Computed values

When a (021) slab of orthorhombic Ca2PN3 (Cmce) (Ca termination above N, Ca (out of CaN), N (out of CaN), P, N and Ca, from the bulk band edges) is calculated with r2SCAN meta-GGA, the ionization potential (IP) is 2.64 eV.
We ran HSE06 hybrid DFT on C on Si's site in alpha-quartz SiO2 (P3221) (remark: shallow levels aren't counted) and found that its max. stable charge state is 1 e.
We ran r2SCAN+rVV10 with HSE06 band edges on C on O's site in O1-NiO2 (P-3m1) (remark: further charges may be stable) and found that its zero-phonon line for hole capture in charge state -1 is 1.80 eV, its lattice reorganization energy λ (h⁺ capture, initial q = -1) is 0.21 eV, its average phonon energy for hole capture in charge state -1 is 62 meV, its lower-bound Huang-Rhys factor for capture of a hole by the defect with charge -1 is 3.3, its classical energy barrier for hole capture by multiphonon emission at charge -1 is 3.11 eV and its peak photon energy emitted if hole capture by the -1 charge state is radiative is 1.60 eV.
When a (0001) slab of rhombohedral Ag2MnTeO6 (R3) (Ag termination above 3 O and Mn, from the bulk band edges) is calculated with HSE06 hybrid DFT, the ionization potential (IP) is 5.92 eV.
When a (10-1) slab of monoclinic AgSCN (C2/c) (S termination above C, from the bulk band edges) is calculated with HSE06 hybrid DFT, the ionization potential (IP) is 6.41 eV.
We ran r2SCAN+rVV10 with HSE06 band edges on Mo_As in tetragonal InAsS4 (I-4) (under the most favorable growth conditions for the defect) and found that its defect formation energy with E_F halfway between the VBM and CBM is 1.69 eV.
We ran r2SCAN+rVV10 on a (001) slab of monoclinic Tl2CO3 (C2/m) (O termination above Tl) and found that its outward relaxation of surface O atoms relative to the slab center is -0.24 Å.
We ran r2SCAN+rVV10 on NiPSe3 (C2/m) and found that its area-normalized exfoliation energy is 17.8 meV/Å², its exfoliation energy E_exf is 58 meV/atom, its ionization potential (IP) of the isolated layer is 5.78 eV and its monolayer electron affinity χ is 4.36 eV.
When a (01-15) slab of rhombohedral niobium ruthenium germanide Nb2Ru3Ge2 (R3m) (Ge termination above Ru and Nb, from the bulk band edges) is calculated with r2SCAN meta-GGA, the ionization potential (IP) is 4.57 eV.
We ran r2SCAN+rVV10 on a (010) slab of monoclinic mercury cadmium sulfide HgCd2S3 (Cc) (HgCdS2 termination above Cd2S2) and found that its mean in-plane tensile surface stress is 0.1 N/m.
When a (010) slab of orthorhombic Sr6Ge5N2 (Pmmn) (Ge termination above Sr, Sr, Ge and N) is calculated with r2SCAN meta-GGA, the surface energy γ is 0.85 J m⁻².
We ran r2SCAN+rVV10 with HSE06 band edges on Bi_In in trigonal bismuth indium sulfide Bi4In2S9 (P-3c1) (under the most favorable growth conditions for the defect) (remark: further charges may be stable) and found that its defect formation energy with E_F halfway between the VBM and CBM is -0.05 eV.
We ran r2SCAN meta-GGA on a (110) slab of tetragonal Mn5GeB2 (I4/mcm) (a half layer of B termination above 2 Mn) and found that its work function Φ is 4.39 eV.
We ran r2SCAN meta-GGA on a (110) slab of monoclinic Cu2HgSnTeS3 (Cm) (a half layer of Te termination above Cu and, on the other side, a half layer of Te termination above Hg) and found that its γ_avg is 0.44 J m⁻² and its directionally averaged mean tensile surface stress f is 0.7 N/m.
When a (0001) slab of rhombohedral zinc tin fluoride ZnSnF6 (R-3) (a half layer of Zn termination above 3 F) is calculated with r2SCAN meta-GGA, the outward relaxation of surface Zn atoms relative to the slab center is -2.24 Å.
We ran r2SCAN meta-GGA on the random-alloy phase of Co0.5Rh1.5Si (Pnma) and found that its E_form is -0.63 eV atom⁻¹.
When Dy on Cu's site in BaCu2O2 (I41/amd) is calculated with r2SCAN with HSE06 band edges (remark: further charges may be stable; 4f levels left out), the transition level ε(+2/+1) measured from the VBM is 1.69 eV, the transition level ε(+2/+1) measured down from the CBM is 0.89 eV, the transition level ε(+1/0) measured from the VBM is 2.07 eV and the transition level ε(+1/0) measured down from the CBM is 0.52 eV.
When a single zirconium impurity atom in tetragonal niobium telluride Nb5Te4 (I4/m) is calculated with r2SCAN meta-GGA (remark: it replaces Nb), the solution enthalpy at the solid solubility limit is 0.03 eV and the ΔV is 4.5 Å³ per solute atom.
When F_i in rhombohedral LaOF (R-3m) is calculated with HSE06 hybrid DFT, the transition level ε(+1/-1) measured from the VBM is 1.44 eV and the transition level ε(+1/-1) measured down from the CBM is 4.41 eV.
We ran r2SCAN+U on a random alloy of Ni0.75Fe0.25WO4 (P2/c) and found that its average volume per atom is 10.8 A^3/atom.
We ran r2SCAN meta-GGA on the (10-10) surface of DyNiP (P63/mmc) (ending in half a plane of Dy over NiP) and found that its mean in-plane tensile surface stress is -0.2 N/m.
We ran r2SCAN meta-GGA on a (100) slab of tetragonal Ta-Rh compound Ta4Rh5 (I4/mmm) (2 Rh termination above Ta) and found that its work function Φ is 4.14 eV.
We ran r2SCAN meta-GGA on dilute O_B in tetragonal tantalum boride Ta3B2 (P4/mbm) and found that its solution enthalpy at the solid solubility limit is 2.78 eV and its ΔV is 2.5 Å³ per solute atom.
When a neutral Pt vacancy in TaPt9In2 (P4/mmm) (site 2e at 0 0.5 0.5, Pt-rich) is calculated with r2SCAN meta-GGA, the formation energy before relaxation is 1.34 eV and the net magnetic moment change Δμ is 0.0 μ_B.